Simulation summary

- Fe4CoIrSi2 in P-4m2: r²SCAN calculated band gap 0.00 eV